First-principles data

Ca1 Np1 O4 (space group Cmmm, no. 65) by r2SCAN+U -> largest atomic magnetic moment 0.95 μB, μ_0M_s 0.00 T, energy by which FM order is favored over the best competing order -5 meV per magnetic atom
TaVO4 (space group P-421m) by r2SCAN+U -> largest atomic magnetic moment 1.54 μB, μ_0M_s 0.00 T, energy by which FM order is favored over the best competing order -2.2 meV per magnetic atom